First-principles data

Calculations on BaPt4Cd [F-43m] ((001) plane strained biaxially by +2%) with r2SCAN meta-GGA (remark: without LO-TO splitting) yield a highest phonon wavenumber at q = 0 (without LO–TO splitting) of 188 cm⁻¹.
With HSE06 hybrid DFT, we obtain for ScAgGa [P-6m2] (remark: without LO-TO splitting) a highest phonon wavenumber at q = 0 (without LO–TO splitting) of 212 cm⁻¹.
Calculations on Al2NP [Pmn2_1] ((001) plane strained biaxially by +2%) with r2SCAN meta-GGA (remark: without LO-TO splitting) yield a highest phonon wavenumber at q = 0 (without LO–TO splitting) of 613 cm⁻¹.
Calculations on Pd4PtAg4 [I4/mmm] ([001] axis strained uniaxially by +2%) with PET-OMat-S (machine-learned potential) (remark: without LO-TO splitting) yield a highest phonon wavenumber at q = 0 (without LO–TO splitting) of 168 cm⁻¹.
With DFT (PBEsol), we obtain for V4Ni [C2/m] ((001) plane strained biaxially by -3%) (remark: without LO-TO splitting) a highest phonon wavenumber at q = 0 (without LO–TO splitting) of 293 cm⁻¹.
With r2SCAN meta-GGA, we obtain for Ru5Ni [P-6m2] ([1-100] axis strained uniaxially by +2.4%) (remark: without LO-TO splitting) a highest phonon wavenumber at q = 0 (without LO–TO splitting) of 268 cm⁻¹.
Calculations on LaIrSi3 [I4mm] with DFT (PBEsol) (remark: without LO-TO splitting) yield a highest phonon wavenumber at q = 0 (without LO–TO splitting) of 385 cm⁻¹.
With r2SCAN meta-GGA, we obtain for SrHfN2 [R-3m] (on the lattice of CaHfN2) (remark: without LO-TO splitting) a highest phonon wavenumber at q = 0 (without LO–TO splitting) of 683 cm⁻¹.
Calculations on TiMoSi [Ima2] with PET-MAD-S 1.6 (machine-learned potential) (remark: without LO-TO splitting) yield a highest phonon wavenumber at q = 0 (without LO–TO splitting) of 423 cm⁻¹.
Calculations on BaCaCd2Ag2 [P-3m1] with HSE06 hybrid DFT (remark: without LO-TO splitting) yield a highest phonon wavenumber at q = 0 (without LO–TO splitting) of 160 cm⁻¹.
With HSE06 hybrid DFT, we obtain for Zr3RhNi2 [P4/mmm] (remark: doubtful: this method may have relaxed the cell to another structure than the given one; without LO-TO splitting) a highest phonon wavenumber at q = 0 (without LO–TO splitting) of 200 cm⁻¹.
Calculations on Pt2SSe [P-4m2] with SG4 (remark: without LO-TO splitting) yield a highest phonon wavenumber at q = 0 (without LO–TO splitting) of 433 cm⁻¹.